Computed values

dication [Ti(NO3)(OH)(H2O)4]²⁺ in water, pentagonal bipyramidal, singlet, ligand bound by 2 O; ligand, in any protonation state: nitrate; ωB97M-V/SMD//B3LYP-D4 with no outer waters; Wiberg bond order of the Ti–O bond to the ligand 0.41; Ti-OH bond order (Wiberg) 1.43; min. Ti–O(aqua) Wiberg bond order (WBO) 0.35; maximum Ti–OH₂ Wiberg bond index 0.42